First-principles data

[OFR2] TaMo2SeS5 [Cm, no. 8] (remark: doubtful: it includes the strain energy of another functional's geometry): alloy formation enthalpy from the Cm parent compounds TaMo2Se6 and TaMo2S6 = -1.950 meV per atom